Computed values

| crystal | symmetry | theory | ΔEf [eV atom⁻¹] |
|---|---|---|---|
| S2Se3Y6 | R-3m, rhombohedral | r²SCAN+rVV10 | -1.95 |
| Tl2Mg(SO4)2·6H2O | P2_1/c, monoclinic | DFT-r2SCAN | -1.34 |